BaPdI4O12 [P1], neutral O vacancy (site 4 of 12), 36-atom cell, from the pure elements; PBEsol; energy of formation: 1.84 eV
rhombohedral ZnNi2Co [R-3m], (10-10) slab, 4.3 Å thick film; HSE06; calculated band gap: 0.00 eV
Sr2RuGa [R3m], neutral Sr vacancy (site 1 of 2), 28-atom cell; r²SCAN; density of states within about 0.4 eV of the Fermi energy: 0.632 states/eV per atom
tetragonal YGeS [I4/mmm], (100) slab, 5.6 Å thick film; r²SCAN; workfunction: 4.21 eV
tetragonal UAsS [P4/nmm], (100) slab, 9.5 Å thick film; rVV10 (remark: doubtful: the cell isn't fully relaxed); workfunction: 4.07 eV
HfNiSiGe [Pm]; HSE06; calculated band gap: 0.00 eV
orthorhombic ordered Mg0.5Cd0.25Zn0.25Te [Amm2], Al_{Cd}, sublattice concentration 1/4; r²SCAN (remark: doubtful); substitution energy E_sub: 1.21 eV
orthorhombic GaSc [Cmcm], (100) slab, 7.9 Å thick film; r²SCAN; workfunction: 3.56 eV
orthorhombic CdAg2GeS4 [Pna2_1]; HSE06; heat of formation: -0.46 eV per atom
rhombohedral Sn2Ir3Ti2 [R3m], (11-20) slab, 4.4 Å thick film; PBEsol; E_surf: 1.56 J m-2
Ti4SiC2S [P-6m2], neutral S vacancy, 32-atom cell; r²SCAN-L; density of states within about 0.4 eV of the Fermi energy: 0.450 states/eV per atom
BiAu, (10-10) thin film, around 12 angstroms thick, outermost bismuth swapped out for lead; PBEsol; calculated band gap: 0.00 eV
tetragonal Mo4Ta3Ti [P4/mmm], Nb_{Ta} (site 2 of 3), sublattice concentration 1/12; HSE06; density of states within about 0.4 eV of the Fermi energy: 0.851 states/eV per atom
Sr2CeIrO6 [P21/c], neutral Ce vacancy, 40-atom cell, from the pure elements; PBEsol (remark: doubtful); energy of formation: 8.39 eV
orthorhombic RhMo2Ta3 [Cmmm]; PET-OMAD-S (machine-learned potential); V/N: 16.1 A^3/atom
orthorhombic Ni2MgO4 [Cmcm], Co_{Ni}, sublattice concentration 1/12; r²SCAN; density of states within about 0.4 eV of the Fermi energy: 0.193 states/eV per atom; spin polarization P close to the Fermi level: 86.12 %; net spin magnetization integrated over the cell: 11 Bohr magnetons; largest local spin magnetic moment μ_spin: 1.090 Bohr magnetons
cubic InZnAuSc [F-43m], (110) slab, 9.4 Å thick film; HSE06 (remark: doubtful: it includes the strain energy of another functional's geometry); E_surf: 0.93 J m-2
monoclinic Al3GaIn2P6 [Pm], Sn_{In} (site 2 of 2), sublattice concentration 1/4; HSE06 (remark: doubtful: it includes the strain energy of another functional's geometry); substitution energy E_sub: 1.56 eV
orthorhombic Cu6Ni2Ru5Co [Amm2]; PBEsol; density of states within about 0.4 eV of the Fermi energy: 1.003 states/eV per atom; energy relative to the composition-weighted average of Co3NiCu3 and Ru3NiCu3 in their I4mm forms: 9.138 meV/atom
tetragonal RuBa2N2 [I4/mmm], neutral V_{N}, pure-element reservoirs, 25-atom supercell; vdW-DF-cx (remark: doubtful: it includes the strain energy of another functional's geometry); energy of formation: 3.26 eV
CsRb4Br5 [I4/mmm], (110) surface, 10.4 Å film; vdW-DF-C09; ionization energy: 5.53 eV
tetragonal In2AuBaGe [I4mm], (100) slab, 9.3 Å thick film; r²SCAN+SOC; E_surf: 0.69 J m-2
monoclinic Sn2CdO2Br2 [C2/m]; rVV10; K0: 30 GPa
CsNa2Li3Bi2 [P3m1]; HSE06; heat of formation: -0.48 eV per atom